Calculated properties

When Hf5BSb3 (P63/mcm, #193) is calculated with Ziman's formula (on r²SCAN's electron-phonon coupling, with PBEsol's spin-orbit correction), the temperature coefficient of the phonon-limited resistivity at 300 K (r2SCAN, with any spin-orbit correction) is 0.364 % per K.

When full-Heusler SnPd2Sc is calculated with Ziman's formula (on r²SCAN's electron-phonon coupling, with PBEsol's spin-orbit correction), the temperature coefficient of the phonon-limited resistivity at 300 K (r2SCAN, with any spin-orbit correction) is 0.340 % per K.

When Pt5Au4 (I4/mmm) is calculated with Ziman's formula (on r²SCAN's electron-phonon coupling, with PBEsol's spin-orbit correction), the temperature coefficient of the phonon-limited resistivity at 300 K (r2SCAN, with any spin-orbit correction) is 0.345 % per K.

We ran Ziman's formula (on r²SCAN's electron-phonon coupling, with PBEsol's spin-orbit correction) on Sc2SbO (Pmmn) and found that its temperature coefficient of the phonon-limited resistivity at 300 K (r2SCAN, with any spin-orbit correction) is 0.386 % per K.

We ran Ziman's formula (on r²SCAN's electron-phonon coupling, with PBEsol's spin-orbit correction) on CoZr6Sb2 (P-62m, #189) and found that its temperature coefficient of the phonon-limited resistivity at 300 K (r2SCAN, with any spin-orbit correction) is 0.355 % per K.

When Al3Zr10Sb3 (P-62m, #189) is calculated with Ziman's formula (on r²SCAN's electron-phonon coupling, with PBEsol's spin-orbit correction), the temperature coefficient of the phonon-limited resistivity at 300 K (r2SCAN, with any spin-orbit correction) is 0.359 % per K.

When ordered Ta0.5Nb0.5C (R-3m, #166) is calculated with Ziman's formula (on r²SCAN's electron-phonon coupling, with PBEsol's spin-orbit correction), the temperature coefficient of the phonon-limited resistivity at 300 K (r2SCAN, with any spin-orbit correction) is 0.398 % per K.

We ran Ziman's formula (on r²SCAN's electron-phonon coupling, with PBEsol's spin-orbit correction) on Bi3Te4 (R-3m, #166) and found that its temperature coefficient of the phonon-limited resistivity at 300 K (r2SCAN, with any spin-orbit correction) is 0.338 % per K.